Simulation summary

Crystal  Symmetry  Case  Theory  Remark  Result
TiMo3Te8  Pmm2  neutral vacant Te site (VTe) (site 2 of 4), periodic cell with 24 atoms  DFT (r2SCAN)  -  D(E) averaged from about 0.4 eV below to about 0.4 eV above EF 0.512 states/eV per atom
MgSc2Pd3  P4/mmm  -  hybrid DFT (HSE06)  -  D(E) averaged from about 0.4 eV below to about 0.4 eV above EF 0.452 states/eV per atom
Sr2P  Fd-3m  -  DFT (PBEsol)  -  D(E) averaged from about 0.4 eV below to about 0.4 eV above EF 0.493 states/eV per atom
HfCrAlC  P-6m2  Sn substituting for Al (next to 6 Al and 6 Cr), 1 in 8  r²SCAN+rVV10  -  D(E) averaged from about 0.4 eV below to about 0.4 eV above EF 0.353 states/eV per atom; spin polarisation of the electronic states near the Fermi level 15.41 %; net spin magnetisation per cell 15.12 μ_B; maximum atom-resolved spin moment 2.009 μ_B
Mg2NbRh4In  P4/mmm  neutral vacant Nb site (VNb), periodic cell with 32 atoms  HSEsol  -  D(E) averaged from about 0.4 eV below to about 0.4 eV above EF 0.252 states/eV per atom
Fe5GaP  P4/mmm  Ni-on-Fe substitution (NiFe) (12-fold site), substitution level 1/20  MN15-L  -  D(E) averaged from about 0.4 eV below to about 0.4 eV above EF 0.596 states/eV per atom; spin polarisation of the electronic states near the Fermi level -41.28 %; net spin magnetisation per cell 51.63 μ_B; maximum atom-resolved spin moment 2.851 μ_B
RuCoAl2  Pmm2  neutral vacant Al site (VAl) (next to 6 Al, 2 Co and 6 Ru), periodic cell with 24 atoms  DFT (r2SCAN)  -  D(E) averaged from about 0.4 eV below to about 0.4 eV above EF 0.708 states/eV per atom
Hf3S4Te2  C2/m  Bi-on-Hf substitution (BiHf) (5-fold site), substitution level 1/9  r²SCAN-L  doubtful: the average over energy may be far from the value at the Fermi level itself, and can even change the other way  D(E) averaged from about 0.4 eV below to about 0.4 eV above EF 0.137 states/eV per atom
Sr2ScCuO6  Fm-3m  -  LDA+U  -  D(E) averaged from about 0.4 eV below to about 0.4 eV above EF 0.495 states/eV per atom
ordered In0.75Al0.25As0.25Sb0.75  P3m1  neutral As on the Sb site (AsSb) (site 1 of 3), periodic cell with 32 atoms  TM  -  D(E) averaged from about 0.4 eV below to about 0.4 eV above EF 0.058 states/eV per atom
BaPd2SnSb  P4/nmm  neutral vacant Ba site (VBa), periodic cell with 30 atoms  hybrid DFT (HSE06)  -  D(E) averaged from about 0.4 eV below to about 0.4 eV above EF 0.441 states/eV per atom
ScGeO  P4/nmm  N substituting for O, 1 in 8  DFT (PBEsol)  doubtful  D(E) averaged from about 0.4 eV below to about 0.4 eV above EF 0.197 states/eV per atom
ordered ScCu2Al2.5Ga0.5  Cmmm  -  hybrid DFT (HSE06)  -  D(E) averaged from about 0.4 eV below to about 0.4 eV above EF 0.241 states/eV per atom; Γ-point frequency of the computational cell's topmost phonon branch 511.2 cm⁻¹; E_mix (ref. ScCu2Al3 and ScCu2Ga3, both P6/mmm) -6.177 meV/atom
Ni3Ga7  Im-3m  -  DFT-LDA  -  D(E) averaged from about 0.4 eV below to about 0.4 eV above EF 0.264 states/eV per atom
Hf2Pd2Te7Cl  P-3m1  middle pair  MS-PBEl  -  D(E) averaged from about 0.4 eV below to about 0.4 eV above EF 0.539 states/eV per atom
MoCo3Al2  P4/mmm  In-on-Al substitution (InAl), with 12.5% indium  DFT (PBEsol)  -  D(E) averaged from about 0.4 eV below to about 0.4 eV above EF 0.627 states/eV per atom
In3Bi3Se7S  R3m  -  DFT (PBEsol)  -  D(E) averaged from about 0.4 eV below to about 0.4 eV above EF 0.247 states/eV per atom; E_mix (ref. In3Bi3Se8 and In3Bi3S8, both R-3m) 1.792 meV/atom
ordered Ge1.5Si1.5C  Pmm2  neutral vacant Si site (VSi) (site 1 of 3), periodic cell with 32 atoms  DFT (PBEsol)  -  D(E) averaged from about 0.4 eV below to about 0.4 eV above EF 0.124 states/eV per atom
Ag8Ga  I4/mmm  neutral Ga-on-Ag antisite (next to 10 Ag and 2 Ga), 27-atom cell  r²SCAN-L  -  D(E) averaged from about 0.4 eV below to about 0.4 eV above EF 0.279 states/eV per atom
Y4InS2  P21/m  -  DFT (PBEsol)  -  D(E) averaged from about 0.4 eV below to about 0.4 eV above EF 0.628 states/eV per atom
IrIn3  P42/mnm  Ag substituting for In (8-fold site), 1 in 24  DFT (PBEsol)  -  D(E) averaged from about 0.4 eV below to about 0.4 eV above EF 0.332 states/eV per atom
Nb2AlSb3  P-4m2  -  SG4  -  D(E) averaged from about 0.4 eV below to about 0.4 eV above EF 0.279 states/eV per atom
K4PtP2  R-3m  neutral Pt on the P site (PtP), periodic cell with 28 atoms  DFT-LDA  -  D(E) averaged from about 0.4 eV below to about 0.4 eV above EF 0.704 states/eV per atom
TaFeRhZn  F-43m  Nb substituting for Ta, 1 in 8  DFT (r2SCAN)  -  D(E) averaged from about 0.4 eV below to about 0.4 eV above EF 0.250 states/eV per atom